Calculated properties

LDA run on Na2CsP (Fm-3m) (remark: without LO-TO splitting) finished: highest Γ-point phonon frequency = 151 cm^-1
PET-OMat-S (machine-learned potential) run on TaTi3C2V2 (Pmm2) (remark: without LO-TO splitting) finished: highest Γ-point phonon frequency = 742 cm^-1
PET-OMAD-S (machine-learned potential) run on MoZr2Si2 (P4/mbm) (remark: without LO-TO splitting) finished: highest Γ-point phonon frequency = 424 cm^-1
BLYP+D3 run on MgCs2GeS4 (I-42m) (remark: without LO-TO splitting) finished: highest Γ-point phonon frequency = 356 cm^-1